Computed values

Task: estimate the DD-PBE0 result for oxygen interstitial in a-InGaZnO4 (peroxide site, distances for charge 0: r(In–O_a) = 2.16, 2.40 Å, r(Ga–O_b) = 1.86 Å, r(In–O_b) = 2.24 Å) (remark: a learned potential made the glass; not checked against measurements, and a related check on crystals missed; one site in one model).
Answer: (0/2-) CTL below the CBM 1.68 eV and (0/2-) CTL above the VBM 1.65 eV